LiFeP (P4/nmm); r2SCAN meta-GGA; ratio of absorption cross-section to particle volume for a small sphere suspended in water at wavelengths of 400 to 700 nm 15 μm²/μm³; ratio of absorption cross-section to particle volume for a small sphere suspended in water at wavelengths of 700 to 1350 nm 3.5 μm²/μm³